Computed values

compound & space group & method & result \\
\hline
Au$_3$Cs$_5$TeO$_3$ & P-3m1 & r²SCAN & mean atomic volume 34.3 Å^3/atom \\
KH$_4$F$_5$ & I-42m & GGA-PBE & calculated energy gap 7.24 eV \\
MnNa$_2$H$_2$O & Cc & r²SCAN & energetic preference for ferromagnetism over the lowest-lying alternative ordering -234 meV per magnetic atom \\
Lu$_2$PbSe$_4$ & Cmcm & HSE06+D3 & mean atomic volume 25.6 Å^3/atom \\